1. TaWN₂ (space group Pmm2), hafnium substituting for tantalum (Hf_Ta), 1 in 8: SevenNet-0 (machine-learned potential) substitution energy E_sub -1.36 eV
2. Sc₂InAlN₄ (space group P2/m), strontium substituting for scandium (Sr_Sc) (site 1 of 2), under -0.5% of biaxial strain in the (001) plane (on the ordered crystal's own axes), 1 in 8: DFT-PBE (remark: doubtful: it includes the strain energy of another functional's geometry) substitution energy E_sub 6.18 eV
3. Hf₂ZrTi₂N₅ (space group R3m), tin substituting for zirconium (Sn_Zr), 1 in 4: MACE-MPA-0 (machine-learned potential) substitution energy E_sub 6.01 eV
4. ordered Cd₀.₅Zn₀.₅Se (space group P6₃mc), bromine substituting for selenium (Br_Se) (next to 1 Cd and 3 Zn), under -1.5% of biaxial strain in the (0001) plane (on the ordered crystal's own axes), 1 in 16: DFT (r2SCAN) (remark: doubtful: it includes the strain energy of another functional's geometry) substitution energy E_sub 1.34 eV
5. In₃GaSe₃S (space group P3m1), mercury substituting for gallium (Hg_Ga), 1 in 4: r²SCAN+D3(BJ) (remark: doubtful: it includes the strain energy of another functional's geometry) substitution energy E_sub 1.29 eV
6. ordered W₀.₇₅Mo₀.₂₅O₃ (space group Amm2), nitrogen substituting for oxygen (N_O) (site 1 of 5), 1 in 24: DFT (r2SCAN) (remark: doubtful: it includes the strain energy of another functional's geometry) substitution energy E_sub 4.79 eV
7. ZrMo₂ (space group I4₁/amd), niobium substituting for zirconium (Nb_Zr), under -0.8% of biaxial strain in the (001) plane, 1 in 8: DFT-PBEsol substitution energy E_sub 0.62 eV
8. InGaSe3 (space group R32), Zn substituting for Ga, 1 in 6: DFT-PBEsol substitution energy E_sub 0.71 eV
9. K2NaInP2 (space group C2/c), Sn substituting for In, 1 in 4: PBE+D3(BJ) (remark: doubtful: it includes the strain energy of another functional's geometry) substitution energy E_sub 0.73 eV
10. WMoSe₂S₂ (space group P3m1), arsenic substituting for selenium (As_Se) (next to 3 W), 1 in 8: SevenNet-0+D3(BJ) (machine-learned potential) substitution energy E_sub 0.88 eV
11. ordered Zr₀.₅Ti₀.₅N (space group P4/mmm), hafnium substituting for titanium (Hf_Ti), 1 in 8: MACE-MPA-0 (machine-learned potential) substitution energy E_sub -0.47 eV
12. cubic Laves phase ZrV₂, cobalt substituting for vanadium (Co_V), 1 in 16: DFT-PBEsol substitution energy E_sub -1.54 eV
13. SnSi7 (space group P-43m), Bi substituting for Si (next to 4 Si), 1 in 28: PET-OMAD-S (machine-learned potential) substitution energy E_sub 1.21 eV
14. SnSi₂CGe₂ (space group P3m1), phosphorus substituting for carbon (P_C), 1 in 4: r²SCAN+D3(BJ) (remark: doubtful: it includes the strain energy of another functional's geometry) substitution energy E_sub -1.06 eV
15. Al2SiO5 (space group Pnnm), Sn substituting for Al (5-fold site), 1 in 8: DFT (LDA) (remark: doubtful: it includes the strain energy of another functional's geometry) substitution energy E_sub 6.84 eV
16. MgNi4S8 (space group R-3m), Zn substituting for Ni (site 2 of 2), 1 in 8: DFT-PBE substitution energy E_sub -0.48 eV
17. Ta₂Se (space group P4/nmm), hafnium substituting for tantalum (Hf_Ta) (8-fold site), 1 in 16: r²SCAN+D3(BJ) substitution energy E_sub -1.21 eV
18. Zn₅In (space group R32), gallium substituting for zinc (Ga_Zn) (9-fold site), 1 in 20: DFT-PBE (remark: doubtful) substitution energy E_sub 0.18 eV
19. ordered PtS₀.₂₅Se₁.₇₅, vanadium substituting for platinum (site 1 of 3) in a sheet, 1 in 8: r²SCAN+rVV10 (remark: doubtful: it includes the strain energy of another functional's geometry) substitution energy E_sub -0.92 eV
20. WMoS₃Se (space group P3m1), niobium substituting for molybdenum (Nb_Mo), 1 in 4: DFT (LDA) (remark: doubtful: it includes the strain energy of another functional's geometry) substitution energy E_sub -0.37 eV
21. Sn2S3Se (space group P3m1), V substituting for Sn (next to 3 S and 3 Se), 1 in 8: DFT (LDA) (remark: doubtful: it includes the strain energy of another functional's geometry) substitution energy E_sub -0.74 eV
22. ZrOS (space group P213), N substituting for O, 1 in 8: DFT (LDA) substitution energy E_sub 4.83 eV
23. TiSb₂ (space group I4/mcm), zirconium substituting for titanium (Zr_Ti), 1 in 8: DFT (r2SCAN) substitution energy E_sub -0.41 eV
24. LuTaO₄ (space group P2/c), scandium substituting for lutetium (Sc_Lu), 1 in 4: DFT-PBE substitution energy E_sub 0.69 eV